DFT results

[DFT (r2SCAN)] BaMgZn2Al in I4mm: Bader volume averaged over Ba sites = 28.7 Å^3, Bader volume averaged over Mg sites = 11.4 Å^3, Bader volume averaged over Zn sites = 29.0 Å^3, Bader volume averaged over Al sites = 25.1 Å^3